Simulation summary

Task: estimate the DFT (LDA) result for Sr2HfZrO6 (P4/m) (remark: doubtful: the cell and its end members may not have kept one structure).
Answer: ΔE_mix vs. Pmc21 SrZrO₃ and Pmc21 SrHfO₃ 0.371 meV atom⁻¹